r²SCAN predicts that Mg₃Pt₂RhY₃ (space group #189) has a Drude plasma frequency of 3.06 eV, an rms electron group velocity at EF of 3.50 ×10⁵ m/s, a figure of merit ρ0λ of 19.8 ×10⁻¹⁶ Ω m², an ωp,min of 2.60 eV, a Drude plasma energy (maximum over directions) of 3.81 eV and a best-axis ρλ of 11.4 ×10⁻¹⁶ Ω m².
r²SCAN gives Co₁₄IrPt (space group #123) a Drude plasma frequency of 5.50 eV, an rms electron group velocity at EF of 4.13 ×10⁵ m/s, a figure of merit ρ0λ of 9.12 ×10⁻¹⁶ Ω m², an ωp,min of 5.48 eV, a Drude plasma energy (maximum over directions) of 5.51 eV and a best-axis ρλ of 9.08 ×10⁻¹⁶ Ω m².
r²SCAN predicts that PtRhSi₄Y₂ (space group #38) has a Drude plasma frequency of 4.94 eV, an rms electron group velocity at EF of 7.02 ×10⁵ m/s, a figure of merit ρ0λ of 14.8 ×10⁻¹⁶ Ω m², an ωp,min of 3.00 eV, a Drude plasma energy (maximum over directions) of 5.74 eV and a best-axis ρλ of 11.2 ×10⁻¹⁶ Ω m².
r²SCAN predicts that LaTlZn (space group #194) has a Drude plasma frequency of 2.67 eV, an rms electron group velocity at EF of 4.96 ×10⁵ m/s, a figure of merit ρ0λ of 37.0 ×10⁻¹⁶ Ω m², an ωp,min of 2.12 eV, a Drude plasma energy (maximum over directions) of 2.91 eV and a best-axis ρλ of 33.4 ×10⁻¹⁶ Ω m².
r²SCAN predicts that As₂Co₄Y (space group #136) has a Drude plasma frequency of 2.65 eV, an rms electron group velocity at EF of 2.27 ×10⁵ m/s, a figure of merit ρ0λ of 22.1 ×10⁻¹⁶ Ω m², an ωp,min of 2.09 eV, a Drude plasma energy (maximum over directions) of 3.51 eV and a best-axis ρλ of 14.2 ×10⁻¹⁶ Ω m².
r²SCAN predicts that AuGe₄Pt₃Sr₂ (space group #115) has a Drude plasma frequency of 4.67 eV, an rms electron group velocity at EF of 6.40 ×10⁵ m/s, a figure of merit ρ0λ of 15.1 ×10⁻¹⁶ Ω m², an ωp,min of 2.82 eV, a Drude plasma energy (maximum over directions) of 5.36 eV and a best-axis ρλ of 11.4 ×10⁻¹⁶ Ω m².
r²SCAN predicts that Ta8Mn (space group I4/mmm) has a Drude plasma frequency of 5.46 eV, an rms electron group velocity at EF of 4.28 ×10⁵ m/s, a figure of merit ρ0λ of 7.63 ×10⁻¹⁶ Ω m², an ωp,min of 4.74 eV, a Drude plasma energy (maximum over directions) of 6.66 eV and a best-axis ρλ of 4.99 ×10⁻¹⁶ Ω m².
r²SCAN+rVV10 predicts that Ba₂Te₃ (space group #141) has a Drude plasma frequency of 3.05 eV, an rms electron group velocity at EF of 4.49 ×10⁵ m/s, a figure of merit ρ0λ of 34.3 ×10⁻¹⁶ Ω m², an ωp,min of 0.67 eV, a Drude plasma energy (maximum over directions) of 3.71 eV and a best-axis ρλ of 24.3 ×10⁻¹⁶ Ω m².
r²SCAN gives Ba₂CuO₆Sb (space group #139) a Drude plasma frequency of 0.33 eV, an rms electron group velocity at EF of 1.09 ×10⁵ m/s, a figure of merit ρ0λ of 521 ×10⁻¹⁶ Ω m², an ωp,min of 0.32 eV, a Drude plasma energy (maximum over directions) of 0.34 eV and a best-axis ρλ of 490 ×10⁻¹⁶ Ω m².
r²SCAN gives BaN₃V (space group #11) a Drude plasma frequency of 0.57 eV, an rms electron group velocity at EF of 2.15 ×10⁵ m/s, a figure of merit ρ0λ of 363 ×10⁻¹⁶ Ω m², an ωp,min of 0.22 eV, a Drude plasma energy (maximum over directions) of 0.80 eV and a best-axis ρλ of 186 ×10⁻¹⁶ Ω m².
r²SCAN predicts that BaCo4Ge6 (space group I-42m) has a Drude plasma frequency of 2.32 eV, an rms electron group velocity at EF of 2.91 ×10⁵ m/s, a figure of merit ρ0λ of 27.9 ×10⁻¹⁶ Ω m², an ωp,min of 1.40 eV, a Drude plasma energy (maximum over directions) of 2.66 eV and a best-axis ρλ of 21.7 ×10⁻¹⁶ Ω m².
r²SCAN predicts that SrIr2Al2 (space group I4/mmm) has a Drude plasma frequency of 4.41 eV, an rms electron group velocity at EF of 5.62 ×10⁵ m/s, a figure of merit ρ0λ of 15.7 ×10⁻¹⁶ Ω m², an ωp,min of 3.78 eV, a Drude plasma energy (maximum over directions) of 5.45 eV and a best-axis ρλ of 10.5 ×10⁻¹⁶ Ω m².
r²SCAN predicts that B₄Cr₃W₃ (space group #38) has a Drude plasma frequency of 3.13 eV, an rms electron group velocity at EF of 3.15 ×10⁵ m/s, a figure of merit ρ0λ of 17.1 ×10⁻¹⁶ Ω m², an ωp,min of 2.92 eV, a Drude plasma energy (maximum over directions) of 3.35 eV and a best-axis ρλ of 13.5 ×10⁻¹⁶ Ω m².
r²SCAN gives AsPt₂ (space group #12) a Drude plasma frequency of 5.29 eV, an rms electron group velocity at EF of 7.74 ×10⁵ m/s, a figure of merit ρ0λ of 14.9 ×10⁻¹⁶ Ω m², an ωp,min of 3.49 eV, a Drude plasma energy (maximum over directions) of 6.64 eV and a best-axis ρλ of 10.4 ×10⁻¹⁶ Ω m².
r²SCAN predicts that MnRu3Si2 (space group P4/mmm) has a Drude plasma frequency of 3.74 eV, an rms electron group velocity at EF of 3.86 ×10⁵ m/s, a figure of merit ρ0λ of 16.4 ×10⁻¹⁶ Ω m², an ωp,min of 2.42 eV, a Drude plasma energy (maximum over directions) of 4.26 eV and a best-axis ρλ of 12.8 ×10⁻¹⁶ Ω m².
r²SCAN predicts that AlBaMg₃ (space group #11) has a Drude plasma frequency of 3.11 eV, an rms electron group velocity at EF of 4.42 ×10⁵ m/s, a figure of merit ρ0λ of 24.9 ×10⁻¹⁶ Ω m², an ωp,min of 2.01 eV, a Drude plasma energy (maximum over directions) of 3.86 eV and a best-axis ρλ of 17.3 ×10⁻¹⁶ Ω m².
r²SCAN gives Cu₇Ga₃Y₂ (space group #10) a Drude plasma frequency of 5.14 eV, an rms electron group velocity at EF of 6.29 ×10⁵ m/s, a figure of merit ρ0λ of 12.5 ×10⁻¹⁶ Ω m², an ωp,min of 4.60 eV, a Drude plasma energy (maximum over directions) of 5.64 eV and a best-axis ρλ of 10.2 ×10⁻¹⁶ Ω m².
r²SCAN gives FeIn₂Pd₈ (space group #71) a Drude plasma frequency of 3.75 eV, an rms electron group velocity at EF of 3.92 ×10⁵ m/s, a figure of merit ρ0λ of 15.6 ×10⁻¹⁶ Ω m², an ωp,min of 3.24 eV, a Drude plasma energy (maximum over directions) of 4.09 eV and a best-axis ρλ of 14.2 ×10⁻¹⁶ Ω m².
r²SCAN gives Cu₂In₂PdPtZr₂ (space group #115) a Drude plasma frequency of 3.48 eV, an rms electron group velocity at EF of 4.67 ×10⁵ m/s, a figure of merit ρ0λ of 20.2 ×10⁻¹⁶ Ω m², an ωp,min of 3.37 eV, a Drude plasma energy (maximum over directions) of 3.53 eV and a best-axis ρλ of 19.3 ×10⁻¹⁶ Ω m².
r²SCAN predicts that MnPd6Ag (space group P4/mmm) has a Drude plasma frequency of 4.62 eV, an rms electron group velocity at EF of 3.69 ×10⁵ m/s, a figure of merit ρ0λ of 11.1 ×10⁻¹⁶ Ω m², an ωp,min of 4.12 eV, a Drude plasma energy (maximum over directions) of 4.85 eV and a best-axis ρλ of 10.2 ×10⁻¹⁶ Ω m².
r²SCAN gives Sn₂Zr (space group #70) a Drude plasma frequency of 4.70 eV, an rms electron group velocity at EF of 7.64 ×10⁵ m/s, a figure of merit ρ0λ of 18.0 ×10⁻¹⁶ Ω m², an ωp,min of 4.61 eV, a Drude plasma energy (maximum over directions) of 4.87 eV and a best-axis ρλ of 16.0 ×10⁻¹⁶ Ω m².
r²SCAN predicts that AuK₃LiO₄ (space group #15) has a Drude plasma frequency of 0.62 eV, an rms electron group velocity at EF of 0.53 ×10⁵ m/s, a figure of merit ρ0λ of 73.7 ×10⁻¹⁶ Ω m², an ωp,min of 0.42 eV, a Drude plasma energy (maximum over directions) of 0.89 eV and a best-axis ρλ of 39.4 ×10⁻¹⁶ Ω m².
r²SCAN predicts that InPd₈Se₂ (space group #8) has a Drude plasma frequency of 2.78 eV, an rms electron group velocity at EF of 3.27 ×10⁵ m/s, a figure of merit ρ0λ of 22.1 ×10⁻¹⁶ Ω m², an ωp,min of 2.55 eV, a Drude plasma energy (maximum over directions) of 3.09 eV and a best-axis ρλ of 18.9 ×10⁻¹⁶ Ω m².
r²SCAN gives B₄FeIr₄Y₂ (space group #69) a Drude plasma frequency of 2.82 eV, an rms electron group velocity at EF of 4.87 ×10⁵ m/s, a figure of merit ρ0λ of 31.1 ×10⁻¹⁶ Ω m², an ωp,min of 2.68 eV, a Drude plasma energy (maximum over directions) of 2.91 eV and a best-axis ρλ of 28.2 ×10⁻¹⁶ Ω m².